{"compound": "Sr₄CoCuAg₂N₂", "space_group": "I4/mmm, tetragonal", "method": "DFT (PBEsol)", "magnetic moment [μB/atom]": 0.08}
{"compound": "BaCoIrCu", "space_group": "Cm", "method": "r2SCAN+rVV10", "magnetic moment [μB/atom]": 0.45}
{"compound": "V₃S₅Se", "space_group": "P3m1, trigonal", "method": "HISS", "magnetic moment [μB/atom]": 0.33}
{"compound": "Fe₆ZnGe", "space_group": "P4/mmm, tetragonal", "system": "+1.6% biaxial strain in the (001) plane, other dimensions held", "method": "OFR2", "magnetic moment [μB/atom]": 1.79}